First-principles data

Within r2SCAN on r2SCAN+rVV10 geometries, a C atom (bonded to 3 H and Al; one of 2 alike) of intact adsorbed AlMe2(OiPr) on pristine GaN(10-10) (coverage 1.01 × 10¹⁴ cm⁻²) (remark: at best metastable, as a reacted form is lower) is found to have a C Bader charge (ground state) of -0.71 e, a Bader charge on C in the core-hole state, including the charge of the hole of -1.36 e and a number of electrons gained by the adsorbate on core-hole formation from Bader analysis, which overestimates the charge transfer of 0.11.
Interstitial Cr complexed with a substitutional Sn atom in diamond cubic Si (Fd-3m) (charge +1, spin 5/2, about C2v symmetry, nucleus: Si with 4 Si at 2.35 to 2.42 Å and 1 Cr at 2.74 Å, 2.74 Å from the atom with the most spin) was studied in PBEsol on HSE06 geometries, where its integrated spin magnetization in the atom's Voronoi volume equals 0.072 electrons.
Within optB88-vdW//rev-vdW-DF2, hydrogen transfer to the surface (Nb(CH3)3Cl2* → Nb(CH2)(CH3)2Cl2* + H*) on Si-terminated NbSi2(10-12) with an initial Si adatom density of 13.7 nm⁻² (1.53 nm² of surface per periodic cell) (remark: the same calculation in rev-vdW-DF2 missed its lab check on clean surfaces' barriers; the layer has a lower arrangement that the search missed) is found to have an E_TS relative to the gas-phase reactant of 0.24 eV.
Within RPBE on rescaled r2SCAN geometries, the Ge_Cu + O_i defect complex in Cu (Fm-3m) (108-site supercell, pair separation 4.02 Å, 1 common host neighbor, O coordinated by 6 Cu) (remark: not checked against measurements) is found to have a binding energy E_b (positive values indicate an attractive interaction) of 0.006 eV.
Within r2SCAN on HSE06 geometries, Au on Si's site in 4H-SiC (P63mc) (4H polytype, charge 0, spin 3/2, on the hexagonal site of Si, about C3v symmetry, nucleus: C with 3 Si at 1.85 to 1.86 Å and 1 Au at 2.12 Å, 2.12 Å from the atom with the most spin, mean of 3 alike) is found to have an integrated spin magnetization in the atom's Voronoi volume of 0.391 electrons.
Ti on Hf's site next to Zr on Hf's site in monoclinic HfO2 (P21/c) (charge -1, spin 1/2, about C1 symmetry, nucleus: Hf with 7 O at 2.04 to 2.29 Å, 3.22 Å from the atom with the most spin) was studied in PBEsol on HSE06 geometries (remark: hardly checked against measurements for such a metal; the isotropic part lacks core polarization), where its isotropic component of the ¹⁷⁷Hf hyperfine tensor equals 2.45 MHz and its ¹⁷⁷Hf dipolar HFC A_dip (A∥ = A_iso + 2A_dip) equals 0.16 MHz.
Within r2SCAN + T-matrix and Boltzmann transport, Ga on the Si site in beta-Si3N4 (neutral spin-1/2 defects at 1×10²⁰ cm⁻³, direction-averaged) (remark: this method missed its lab check; leaves out scattering by the defect's spin or reorientation; may not be converged in the phonon mesh; this method makes the pure crystal's conductivity far too high; sensitive to a small gap between the defect's levels) is found to have a LTC at room temperature with a 20 nm boundary MFP of 16.6 W/mK, a LTC at room temperature with a 100 nm boundary MFP of 29.8 W/mK and a LTC at room temperature with a 1000 nm boundary MFP of 49.7 W/mK.
Decohesion between adjacent (01-12) planes in WC (P-6m2) (WC structure, interlayer spacing of 0.41 Å at the cleavage plane before separation, one face C-terminated and the other W-terminated) was studied in r2SCAN meta-GGA (remark: r2SCAN probably overstates the clean faces' magnetism), where its rigid-body separation energy E_sep at a crack opening of 1.05 Å equals 6.960 J m⁻², its rigid-body separation energy E_sep at a crack opening of 1.4 Å equals 8.528 J m⁻², its rigid-body separation energy E_sep at a crack opening of 1.9 Å equals 9.661 J m⁻², its rigid-body separation energy E_sep at a crack opening of 2.6 Å equals 10.305 J m⁻², its rigid-body separation energy E_sep at a crack opening of 3.6 Å equals 10.609 J m⁻² and its rigid separation energy in the large-separation limit equals 10.732 J m⁻².
W on Ge's site in Ge4Se3S (P-1) (an ordered alloy, on the 2i site with 1 S + 2 Se neighbours at a mean 2.53 Å, with the pure elements as reservoirs) was studied in HSE06 hybrid DFT (remark: a hybrid suits this metal reservoir poorly; not checked against measurements), where its formation energy (E_F = E_g/2) equals 1.89 eV, its defect charge state q (E_F at midgap) equals 1 e, its E_f(q = +1, E_F = E_VBM) equals 1.16 eV, its E_f(q = 0, E_F = E_VBM) equals 1.89 eV, its E_f(q = -1, E_F = E_VBM) equals 2.88 eV and its E_f(q = -2, E_F = E_VBM) equals 4.16 eV.
Within transition-state theory on r2SCAN+rVV10, the reaction Fe(CO)5 → Fe(CO)4* + CO (neutral ligand's displacement) on hydroxylated α-Al2O3(0001) with 15.3 bridging OH/nm² (cell cross-section 1.37 nm² parallel to the surface) (remark: not checked against measurements) is found to have a log10 k_ads→TS (k in s⁻¹) at 300 °C of -2.2 and a log10 k_ads→TS (k in s⁻¹) at 400 °C of 0.1.
oxygen interstitial near the heterointerface of an amorphous Al2O3 film on amorphous InGaZn4O7 (distance to interface 2 = 6.4 Å, in a-InGaZn4O7, CN(In) = 3 at q = 0, CN(In) = 3 at q = -2) was studied in HSE06 hybrid DFT (remark: one site in one model; its depth differs with its charge), where its net spin polarization N↑ − N↓ in charge state -2 equals 0.00 μ_B, its shortest bond length of the O atom, to In, charge state -2 equals 2.065 Å and its IAO atomic charge of O for the defect in charge state -2 equals -0.87 e.
Cu diffusion along the Σ7 (0001) twist grain boundary in hcp Ru was studied in r2SCAN meta-GGA (remark: this method missed its lab check), where its migration barrier of the Cu_Ru–V_Ru complex in the [3-1-20] direction equals 1.61 eV and its migration barrier of the Cu_Ru–V_Ru complex in the [-15-40] direction equals 1.61 eV.